First-principles data

DFT-PBEsol gives the band of the O-H stretch of OH bonded to Ga (one mode per cell) at the reacting site before the step O-H* + SiMe3(NMe2) → O-SiMe3* + HNMe2 on amorphous InGaZnO4 with 6.9 OH per nm² (1.2 nm² cell) (remark: not checked against measurements; one small patch, and a learned potential made the glass; rough, from few k-points) an in-plane IR intensity per cell (x + y) of 13 km/mol.
DFT-PBEsol gives the band of the rock of CH3 bonded to N (the highest in wavenumber of 4 such; one mode per cell) at the reacting site before the step NMe2* + H* → HNMe2 (earlier: HNMe2 dissociates at a bond to H) on clean (110) surface of molybdenum (computational cell 1.1 nm² in area) (remark: not checked against measurements) an out-of-plane IR intensity per cell of 5.9 km/mol.
DFT-PBEsol predicts that the band of the O-H stretch of weakly hydrogen-bonded OH bonded to Si and Sn (one mode per cell) at the reacting site after the step Sn-O-H* + HfCl4 → Sn-O-HfCl3* + HCl (earlier: SnCl4 binds at O-H and loses Cl as HCl, then H2O replaces the grafted group's Cl with OH, releasing HCl (three times)) on (101) surface of α-cristobalite SiO2 with 4.9 Q³ silanols/nm² (computational cell 1.6 nm² in area) (remark: not checked against measurements; the product may have lower forms; rough, from few k-points) has an in-plane IR intensity per cell (x + y) of 750 km/mol.
DFT-PBEsol predicts that the band of the rock of CH2 bonded to C and Si (mixed with the rock of CH3 bonded to C; rock of CH2 bonded to two C; the higher in wavenumber of 2 such; one mode per cell) at the reacting site after the step O-H* + Si(nPr)Cl3 → O-Si(nPr)Cl2* + HCl on hydroxylated monoclinic HfO2(-111), with 2.3 terminal OH and 2.3 bridging OH per nm² (1.3 nm² cell) (remark: not checked against measurements; the product may have lower forms; rough, from few k-points) has an in-plane IR intensity per cell (x + y) of 11 km/mol.
r2SCAN+rVV10 gives the band of the umbrella of CH3 bonded to Si (3 modes per cell) at the reacting site after the step O-H* + SiMe3(NMe2) → O-SiMe3* + HNMe2 on (0001) face of beta-Si3N4 carrying 6.0 OH sites and 6.0 NH sites per nm² (computational cell 1.5 nm² in area) (remark: not checked against measurements; the product may have lower forms) an out-of-plane IR intensity per cell of 15 km/mol.
DFT-PBEsol predicts that the band of the bend of OH bonded to three Al (mixed with the Al-O stretch of O bonded to three Al and Hf; the 4th highest in wavenumber of 4 such; one mode per cell) at the reacting site after the step O-H* + HfCl4 → O-HfCl3* + HCl on hydroxylated α-Al2O3(1-102), with 4.1 terminal OH and 4.1 bridging OH per nm² (1.2 nm² cell) (remark: not checked against measurements; the product may have lower forms; less sure, as it couples to atoms that were held; rough, from few k-points) has an in-plane IR intensity per cell (x + y) of 200 km/mol.
rev-vdW-DF2 gives the band of the antisymmetric Si-H stretch of SiH2 bonded to Cl and Si (one mode per cell) at the reacting site after the step SiH2Cl2(g) → SiH2Cl* + Cl* (at an adatom and the nearest rest atom (bare Si and bare Si)) on 2×2 adatom structure of clean Si(111) (computational cell 1.5 nm² in area) (remark: not checked against measurements; the product may have lower forms) an out-of-plane IR intensity per cell of 0.0 km/mol.
r2SCAN+rVV10 predicts that the band of the Al-C stretch of CH3 bonded to Al (mixed with the rock of CH3 bonded to Al; one mode per cell) at the reacting site after the step AlMe3 → AlMe2* + Me* on clean (0001) surface of ruthenium (computational cell 1.0 nm² in area) (remark: not checked against measurements; the product may have lower forms) has an out-of-plane IR intensity per cell of 4.9 km/mol.